First-principles data

Within ωB97M-V//ωB97X-D3(BJ), the gas-phase ion-pair dissociation e⁻ + PClBr2 → PBr2⁺ + Cl⁻ + e⁻ (remark: not checked against measurements) is found to have a thermochemical onset at 0 K of 8.04 eV.
the reaction TeO2(OH)(g) + e⁻ → TeO2(g) + OH⁻(g) was studied in CCSD(T)//ωB97X-D3(BJ) (remark: not checked against measurements), where its thermochemical onset at 0 K equals -0.37 eV.
Within ωB97M-V//ωB97X-D3(BJ), the gas-phase dissociative electron attachment e⁻ + AlCpCl → AlCl⁻ + Cp (remark: not checked against measurements) is found to have a thermochemical onset at 0 K of 1.44 eV.
the gas-phase dissociative electron attachment e⁻ + c-C4H2F4 → C4H2F3⁻ (SMILES F[C]1C=CC1(F)F) + F (parent molecule: 3,3,4,4-tetrafluorocyclobutene) was studied in ωB97M-V//ωB97X-D3(BJ) (remark: not checked against measurements), where its thermochemical onset at 0 K equals 3.79 eV.
Within ωB97M-V//ωB97X-D3(BJ), the gas-phase dissociative electron attachment e⁻ + SiMe(OEt)2 → SiMe(OEt)⁻ + OEt (remark: not checked against measurements; a structure keeps a stray imaginary mode) is found to have a thermochemical onset at 0 K of 3.13 eV.
Within B2GP-PLYP-D3(BJ)//ωB97X-D3(BJ), the ionizing electron–Cr(CO)2 collision producing Cr(CO) + CO⁺ + 2e in the gas phase (remark: not checked against measurements) is found to have a thermochemical onset at 0 K of 14.46 eV.
the gas-phase ion-pair formation e⁻ + Nb(OEt)5 → Nb(OEt)4⁺ + OEt⁻ + e⁻ was studied in ωB97M-V//ωB97X-D3(BJ) (remark: not checked against measurements), where its thermochemical onset at 0 K equals 7.06 eV.
the gas-phase dissociative ionization e⁻ + InMeBr2 → InBr2 + CH3⁺ + 2 e⁻ was studied in ωB97M-V//ωB97X-D3(BJ) (remark: not checked against measurements), where its thermochemical onset at 0 K equals 12.37 eV.